First-principles data

TASK predicts that substitutional N on the O site (site 2 of 4) in Na$_{2}$BSO$_{4}$F$_{3}$ (No. 2) (12.5% N) has a M$_{tot}$ per cell of 1 μ_B and a largest local spin magnetic moment μ$_{spin}$ of 0.595 μ_B.

r²SCAN+D3(BJ) predicts that substitutional N on the S site (site 2 of 7) in Pt$_{3}$SnSeS$_{7}$ (No. 1) (1 in 28) has a M$_{tot}$ per cell of 1 μ_B and a largest local spin magnetic moment μ$_{spin}$ of 0.718 μ_B.

r2SCAN predicts that substitutional Al on the Co site in Co-Au-Ag-In compound CoAu$_{2}$AgIn (No. 156) (1 in 6) (remark: doubtful) has a M$_{tot}$ per cell of 9.62 μ_B.

PBEsol gives substitutional Ru on the Ti site in tetragonal PbTiO$_{3}$ (1 in 8) a M$_{tot}$ per cell of 2 μ_B and a largest local spin magnetic moment μ$_{spin}$ of 1.016 μ_B.

HSE06 predicts that substitutional vanadium on the W site in ordered W$_{0.5}$Mo$_{0.5}$S$_{0.5}$Te$_{1.5}$ (No. 8) (1 in 4) (remark: doubtful) has a M$_{tot}$ per cell of 1 μ_B and a largest local spin magnetic moment μ$_{spin}$ of 0.922 μ_B.

r2SCAN predicts that a neutral vacant Bi site (site 1 of 2) in Bi$_{2}$InFeO$_{6}$ (bismuth indium iron oxide) (No. 146) (30-atom cell) has a M$_{tot}$ per cell of 12 μ_B and a largest local spin magnetic moment μ$_{spin}$ of 4.048 μ_B.

PBEsol gives substitutional Cu on the Zn site in Ca$_{2}$ZnN$_{2}$ (calcium zinc nitride) (No. 139) (1 in 5) (remark: doubtful) a M$_{tot}$ per cell of 0.259 μ_B and a largest local spin magnetic moment μ$_{spin}$ of 0.053 μ_B.

PBEsol predicts that Bi substituting for Mo in HfMoO4 (I41/amd) (1 in 4) has a M$_{tot}$ per cell of 5 μ_B and a largest local spin magnetic moment μ$_{spin}$ of 1.182 μ_B.

AM05 gives neutral antisite Y on the Li sublattice in Cs$_{2}$LiYI$_{6}$ (cesium lithium yttrium iodide) (No. 225) (40-atom cell) (remark: doubtful) a M$_{tot}$ per cell of 0.500 μ_B and a largest local spin magnetic moment μ$_{spin}$ of 0.197 μ_B.

r2SCAN predicts that substitutional Fe on the vanadium site in V-Pd compound VPd$_{3}$ (No. 221) (1 in 8) (remark: doubtful) has a M$_{tot}$ per cell of 14.53 μ_B.

HSE06 predicts that substitutional Te on the Se site (3-fold site) in Cr$_{4}$SbSe$_{8}$ (No. 166) (1 in 16) has a M$_{tot}$ per cell of 22.48 μ_B and a largest local spin magnetic moment μ$_{spin}$ of 3.214 μ_B.

BEEF-vdW gives substitutional In on the Si site in CaIrO3-type MgSiO$_{3}$ (1 in 12) (remark: doubtful: the moment doesn't fit the electron count, so bands are partly filled on this k-mesh) a M$_{tot}$ per cell of 0.687 μ_B and a largest local spin magnetic moment μ$_{spin}$ of 0.036 μ_B.

rVV10 gives a neutral Sc interstitial in Sc2Br2Cl (C2/m) (30-atom cell) (remark: doubtful) a M$_{tot}$ per cell of 0.362 μ_B and a largest local spin magnetic moment μ$_{spin}$ of 0.025 μ_B.

r2SCAN gives substitutional Ge on the N site in pyrite PtN$_{2}$ (1 in 16) (remark: doubtful: the moment doesn't fit the electron count, so bands are partly filled on this k-mesh) a M$_{tot}$ per cell of 0.718 μ_B and a largest local spin magnetic moment μ$_{spin}$ of 0.187 μ_B.

AM05 predicts that substitutional Ni on the Cu site (site 2 of 2) in CuBiO$_{2}$ (copper bismuth oxide) (No. 2) (1 in 6) has a M$_{tot}$ per cell of 1 μ_B and a largest local spin magnetic moment μ$_{spin}$ of 0.822 μ_B.

AM05 gives neutral interstitial Li in BiCrF$_{6}$ (bismuth chromium fluoride) (No. 148) (32-atom cell) a M$_{tot}$ per cell of 13 μ_B and a largest local spin magnetic moment μ$_{spin}$ of 2.517 μ_B.

PBEsol gives a neutral O vacancy (site 3 of 8) in Ti3SiO8 (Cm) (36-atom cell) a M$_{tot}$ per cell of 2 μ_B and a largest local spin magnetic moment μ$_{spin}$ of 0.428 μ_B.

r²SCAN+D4 predicts that substitutional P on the Se site in BiSeO (No. 139) (1 in 10) has a M$_{tot}$ per cell of 1 μ_B and a largest local spin magnetic moment μ$_{spin}$ of 0.185 μ_B.

r2SCAN gives substitutional S on the O site in H$_{2}$Cu$_{3}$O$_{2}$F$_{4}$ (No. 14) (1 in 8) (remark: not the ground state) a M$_{tot}$ per cell of 12 μ_B and a largest local spin magnetic moment μ$_{spin}$ of 0.762 μ_B.

LMBJ gives substitutional Sb on the S site in CsHS (No. 87) (1 in 8) a M$_{tot}$ per cell of 1 μ_B and a largest local spin magnetic moment μ$_{spin}$ of 0.333 μ_B.

rVV10 gives substitutional S on the Cl site (3-fold site) in NaAgCl$_{6}$ (sodium silver chloride) (No. 2) (1 in 24) a M$_{tot}$ per cell of 1 μ_B and a largest local spin magnetic moment μ$_{spin}$ of 0.587 μ_B.

rVV10 gives a neutral vacant H site (site 3 of 4) in AgCN$_{4}$H$_{4}$ (No. 2) (40-atom cell) a M$_{tot}$ per cell of 1 μ_B.

HSE06+D3(BJ) predicts that neutral antisite Se on the Pt sublattice (site 3 of 4) in TiPt$_{4}$Se$_{8}$Te$_{2}$ (No. 156) (45-atom cell) has a M$_{tot}$ per cell of 0.166 μ_B and a largest local spin magnetic moment μ$_{spin}$ of 0.066 μ_B.

r2SCAN gives substitutional Mn on the Zn site in chalcopyrite ZnSiAs$_{2}$ (No. 122) (1 in 10) a M$_{tot}$ per cell of 5 μ_B and a largest local spin magnetic moment μ$_{spin}$ of 4.275 μ_B.

vdW-DF2 gives substitutional Li on the Co site (site 1 of 2) in Co$_{3}$Se$_{4}$O$_{10}$Cl$_{2}$ (No. 12) (1 in 6) (remark: doubtful: the moment doesn't fit the electron count, so bands are partly filled on this k-mesh) a M$_{tot}$ per cell of 13.64 μ_B and a largest local spin magnetic moment μ$_{spin}$ of 2.547 μ_B.

r²SCAN+D3(BJ) predicts that Bi substituting for Te in GaAlTeS (P3m1) (1 in 9) (remark: doubtful: the moment doesn't fit the electron count, so bands are partly filled on this k-mesh) has a M$_{tot}$ per cell of 0.556 μ_B and a largest local spin magnetic moment μ$_{spin}$ of 0.101 μ_B.

PBEsol predicts that a neutral vacant O site (site 1 of 2) in TlMo$_{2}$O$_{2}$Cl$_{7}$ (No. 2) (24-atom cell) (remark: doubtful) has a M$_{tot}$ per cell of 6 μ_B.

r²SCAN+rVV10 predicts that substitutional Mn on the Si site in orthorhombic SiSe$_{2}$ (No. 72) (1 in 12) has a M$_{tot}$ per cell of 3 μ_B and a largest local spin magnetic moment μ$_{spin}$ of 3.283 μ_B.

HSE06 gives substitutional P on the Se site (next to 1 Cd and 3 Mg) in MgCdZnSe$_{3}$ (magnesium cadmium zinc selenide) (No. 156) (1 in 12) (remark: doubtful) a M$_{tot}$ per cell of 1 μ_B.

PBEsol predicts that a neutral vacant O site in fluorite PuO$_{2}$ (24-atom cell) has a M$_{tot}$ per cell of 34 μ_B and a largest local spin magnetic moment μ$_{spin}$ of 3.842 μ_B.

PBEsol predicts that a neutral F vacancy (6-fold site) in Fr3LuF6 (I4/m) (30-atom cell) (remark: doubtful) has a M$_{tot}$ per cell of 0.111 μ_B and a largest local spin magnetic moment μ$_{spin}$ of 0.003 μ_B.

LDA predicts that a neutral vacant Ca site in KCaCl$_{3}$ (potassium calcium chloride) (No. 63) (30-atom cell) has a M$_{tot}$ per cell of 2 μ_B.